{"compound": "Ca2Pd2Al2SiGe", "space_group": "Pm", "system": "1 + 1 superlattice", "method": "PET-OMat-S (machine-learned potential)", "incompressibility [GPa]": 65}
{"compound": "Ba2CuAgSb2", "space_group": "P-3m1", "system": "2 + 2 superlattice", "method": "PET-OMat-S (machine-learned potential)", "incompressibility [GPa]": 41}
{"compound": "MoWCoNi", "space_group": "P4/mmm", "system": "2 + 2 superlattice", "method": "SevenNet-l3i5 (machine-learned potential)", "incompressibility [GPa]": 265}
{"compound": "LaCuAuGaGe", "space_group": "Imm2", "system": "1 + 1 superlattice", "method": "PET-MAD-S 1.6 (machine-learned potential)", "incompressibility [GPa]": 90}